First-principles data

At the HSE06 level, Sn-substituted Pca2₁ ZrO2, 6.25% of cation sites (cell and ions relaxed to zero stress, single Zr30Sn2O64 SQS cell) (remark: not checked against measurements) shows a Hill bulk modulus of 179 GPa and a Hill shear modulus of 102 GPa. According to DD-PBE0 on HSE06 geometries, nitrogen at the oxygen position in wurtzite ZnO (P63mc) (charge +1, spin 1, about C1 symmetry, nucleus: Zn with 3 O at 1.93 to 1.96 Å and 1 N at 2.01 Å, 2.01 Å from the atom with the most spin, mean of 2 alike) (remark: this charge is never the stable one; the sign means little, as η is near 1) has a quadrupole coupling eQVzz/h of ⁶⁷Zn of 10.9 MHz. At the HSE06 + Boltzmann transport with a constant mean free path level, Ge7 Re3 (Cmcm) (relaxed using the r2SCAN functional, a the shortest axis and c the longest) (remark: not checked against measurements) shows a transverse orbital magnetoresistance Δρ/ρ (averaged over three axes, with field times mean free path at 100 T nm) of 1.0 %, a transverse orbital magnetoresistance Δρ/ρ (averaged over three axes, with field times mean free path at 1000 T nm) of 72 %, a longitudinal orbital magnetoresistance Δρ/ρ (averaged over three axes, with field times mean free path at 100 T nm) of 0.10 % and a longitudinal orbital magnetoresistance Δρ/ρ (averaged over three axes, with field times mean free path at 1000 T nm) of 2.6 %. At the harmonic transition-state theory on r²SCAN+rVV10//rev-vdW-DF2 level, the formation of surface-bound Al(acac) and one Cl adatom from Al(acac)Cl adsorbed on the Al/Co-terminated (110) facet of CoAl (acac: acetylacetonate) (remark: the same calculation in rev-vdW-DF2 missed its lab check on barriers; the program warned about an electronic state; the slab's lower magnetic state isn't used) shows a log10 of the forward rate constant in s⁻¹ (200 °C) of 9.4, a log10 of the forward rate constant in s⁻¹ (300 °C) of 10.4 and a log10 of the forward rate constant in s⁻¹ (400 °C) of 11.1. According to r²SCAN+rVV10, the etch step (*O)3Si(CH3) + HCl(g) → (*O)3SiCl + CH4(g) (HCl replacing CH3) on α-cristobalite SiO2(101) with 4.9 single silanols per nm² (1.63 nm² cell) has a zero-point correction to the activation barrier (from the adsorbed state) of 0.02 eV, a zero-point correction to the transition-state energy (relative to the separated reactants) of 0.08 eV, a zero-point correction to the adsorption energy before reaction of 0.05 eV and a zero-point correction to the reaction energy (from the separated reactants to the separated products) of 0.07 eV. At the transition-state theory on HSE06-D3(BJ)//r²SCAN+rVV10 level, the reaction O-H* + Hf(NEtMe)4 → O-Hf(NEtMe)3* + HNEtMe (Hf(NEtMe)4 = tetrakis(ethylmethylamido)hafnium) at a full inhibitor layer of bis(dimethylamino)dimethylsilane (bound by SiMe2(NMe2)2 + H* → SiC4H12N* + C2H7N; 1.7 per nm²) on a-HfO2 with a surface OH coverage of 6.7 per nm² (1.19 nm² slab cell, gas phase at 10 Pa) (remark: not checked against measurements; a surface atom is drawn up, over an unknown barrier; one patch of a glass that a learned potential made; with estimated vibrations) shows a Arrhenius activation energy of desorption of the gaseous product (250 °C) of 0.24 eV and a log10 of the rate constant of desorption of the gaseous product in s⁻¹ (250 °C) of 12.6. According to RPBE, surface V_Si on TiSi(100) (FeB prototype, Si termination) (unreconstructed, termination with the lowest surface energy) (remark: the same calculation in r2SCAN missed its lab check on pure metals' adatoms; its lowest form is 2 × Si vacancy plus Si adatom; uses lower magnetic states in which it wasn't relaxed; this ideal face wouldn't be stable in equilibrium) has a migration barrier (across [010]) of 0.96 eV and a saddle-point energy relative to the unreconstructed defect (across [010]) of 0.90 eV. At the rev-vdW-DF2 level, RhCl(PF3)2(ads) on H-precovered Rh(111) with an H areal density of 5.1 × 10^14 cm⁻² (1.57 nm² of surface per periodic cell) (remark: it may split as it lands) shows a net Bader charge on the adsorbate of -0.26 e, a work function change on adsorption of 0.13 eV and a highest harmonic wavenumber of the adsorbate of 839 cm-1.